Calculated properties

A barium vacancy defect in Ba2ZrTiO6 (Fm-3m) (growth conditions giving the lowest defect formation energy) was studied in r2SCAN with HSE06 band edges, where its energy of formation for net charge +2 with the electron chemical potential at the VBM equals 3.04 eV, its energy of formation for net charge +1 with the electron chemical potential at the VBM equals 3.48 eV and its energy of formation for net charge -2 with the electron chemical potential at the VBM equals 5.11 eV.